Simulation summary

At the r2SCAN+rVV10 level, Pu2NpTl3Te6 in C2/m shows an average volume per atom of 35.6 A^3/atom.
According to r2SCAN+rVV10, ErDy3Na4Se8 in R-3m has an average volume per atom of 24.9 A^3/atom.
At the r2SCAN+U level, ordered CeOI0.5Br0.5 in P4mm shows an average volume per atom of 24.8 A^3/atom.
According to r²SCAN, ScCo4In in F-43m has an average volume per atom of 13.9 A^3/atom.
At the r2SCAN+rVV10 level, C24H22CuN4O8 in P-1 shows an average volume per atom of 9.5 A^3/atom.
At the r²SCAN level, AlCo2B2 in Cmmm shows an average volume per atom of 8.8 A^3/atom.
At the r²SCAN level, AgAu7 in Fm-3m shows an average volume per atom of 17.5 A^3/atom.
At the r²SCAN level, BiSc4SbN in Cmcm shows an average volume per atom of 20.6 A^3/atom.
At the r2SCAN+U level, Nb8Fe3MnO24 in P1 shows an average volume per atom of 11.6 A^3/atom.
According to r²SCAN, ZnNiSc2C in P4/mmm has an average volume per atom of 15.1 A^3/atom.
At the r2SCAN+rVV10 level, Bi2Sr2Se5 in P-3m1 shows an average volume per atom of 29.7 A^3/atom.
According to r²SCAN, Ba2CaPtO6 in Fm-3m has an average volume per atom of 14.7 A^3/atom.